Computed values

Formula & Case & Functional & Remark & Core-level C 1s binding-energy shift (relative to C bonded to H, 2 C and Hf in gaseous Hf(MeCp)2Me(OMe), 1.42, 1.42 and 2.50 Å from its heavy neighbours) [eV] & Initial-state part of the C 1s shift (relative to C bonded to H, 2 C and Hf in gaseous Hf(MeCp)2Me(OMe), 1.42, 1.42 and 2.50 Å from its heavy neighbours) [eV] & Final-state (screening) part of the C 1s shift (relative to C bonded to H, 2 C and Hf in gaseous Hf(MeCp)2Me(OMe), 1.42, 1.42 and 2.50 Å from its heavy neighbours) [eV] \\
\hline
α-cristobalite SiO2(101) with 4.9 Q³ silanols/nm² & C atom (in C12H15Hf; bonded to H, 2 C and Hf; one of 8 alike) of the adsorbed product of the step O-Hf(MeCp)2(OMe)* → O-HfH(MeCp)2* + H2C=O (earlier: Hf(MeCp)2Me(OMe) binds at O-H and loses Me as CH4), coverage 0.61 per nm² & r²SCAN ΔSCF on r²SCAN+rVV10 geometries & not checked against measurements; the product may have lower forms & 0.45 & 0.93 & -0.48 \\